When Pd₂CoSe₂ in Ibam, orthorhombic is calculated with DFT (r2SCAN), the magnetization M is 0.00 μB/atom.